DFT results

At the rev-vdW-DF2 level, N2H4 adsorbed on bare NiAl(110) (coverage 1.08 per nm², intact) shows a shortest interfacial N-Al bond, adsorbate N to substrate Al of 2.08 Å.
At the r2SCAN+rVV10 level, NO on clean α-Al₂O₃(0001) (molecular adsorbate, areal density 0.73 nm⁻²) shows a shortest interfacial N-Al bond, adsorbate N to substrate Al of 2.08 Å and a largest N-O bond length change, adsorbed minus free molecule of -0.001 Å.
At the rev-vdW-DF2 level, adsorbed CH₃N on Al/Co-terminated CoAl(110) shows a nearest-neighbour N_ads–Al_surf distance of 1.86 Å, a nearest-neighbour N_ads–Co_surf distance of 1.92 Å, a C–H bond length in the adsorbate of 1.10 Å and a C–N bond length in the adsorbate of 1.46 Å.